Crystal; Symmetry; Theory; Remark; Net magnetic moment [μB per atom]
Pt2Te3; R-3m; rev-vdW-DF2; -; 0.00
Sn4SbTe3; I4/mmm; optB86b-vdW; -; 0.00
Ga4ZnV5; P4/mmm; r2SCAN; -; 0.00
CaAuBi; F-43m; r²SCAN+rVV10; -; 0.00
LaC; I4/mmm; r²SCAN+rVV10; -; 0.47
Mg3SnO; Pm-3m; r2SCAN; -; 0.00
Gd3Cu4P4O2; I4/mmm; r²SCAN+U; the magnetic order is undecided; 0.00
spinel Ni2GeO4; -; r²SCAN+U+rVV10; -; 0.00
Mn3SiC; Cmcm; r2SCAN; -; 1.47
VZr5Sb2; I4/mcm; r2SCAN; -; 0.00
Cd2Ge7O16; P-4b2; HSE06; -; 0.00
In4As3Se; I-42m; r²SCAN+rVV10; -; 0.00